compound	space group	functional	mean phonon frequency (Rb) [cm-1]	mean phonon frequency (O) [cm-1]
Rb2O2	Immm	DFT-r2SCAN	93	313